Simulation summary

Calculations on a neutral Zn vacancy (site 2 of 3) in Sc2Zn3O6 in R3m (44-atom cell) with r²SCAN+rVV10 yield a net spin moment of the cell of 2 μB and a largest spin moment on one atom of 0.511 μB.
Calculations on a neutral vacant Sc site in YScO2 in No. 166 (calculated in a cell of 28 atoms) with r²SCAN+rVV10 (remark: doubtful: the moment doesn't fit the electron count, so bands are partly filled on this k-mesh) yield a net spin moment of the cell of 0.556 μB and a largest spin moment on one atom of 0.018 μB.
With r2SCAN, we obtain for a neutral Ti self-interstitial in ZrTi3O8 in No. 115 (calculated in a cell of 48 atoms) (remark: doubtful: the moment doesn't fit the electron count, so bands are partly filled on this k-mesh) a net spin moment of the cell of 1.333 μB and a largest spin moment on one atom of 0.266 μB.
With PBEsol, we obtain for Pb incorporated on the In sublattice in Rb2KInF6 in No. 87 (sublattice concentration 1/4) a net spin moment of the cell of 1 μB and a largest spin moment on one atom of 0.216 μB.
With SOGGA, we obtain for a neutral vacant Sr site (site 2 of 2) in Sr4TiCoO8 in No. 65 (calculated in a cell of 28 atoms) a net spin moment of the cell of 4.003 μB and a largest spin moment on one atom of 1.119 μB.
Calculations on Ge incorporated on the Al sublattice in TaIrCoAl in No. 160 (sublattice concentration 1/8) with HSE06 (remark: doubtful) yield a net spin moment of the cell of 0.250 μB and a largest spin moment on one atom of 1.825 μB.
With HSE06, we obtain for Bi incorporated on the Ti sublattice in tetragonal SrTiO3 in No. 140 (sublattice concentration 1/8) (remark: doubtful) a net spin moment of the cell of 0.500 μB and a largest spin moment on one atom of 0.095 μB.
With r²SCAN+rVV10, we obtain for Y incorporated on the Zr sublattice in ZrRuI6 in No. 157 (sublattice concentration 1/6) a net spin moment of the cell of 1 μB and a largest spin moment on one atom of 0.230 μB.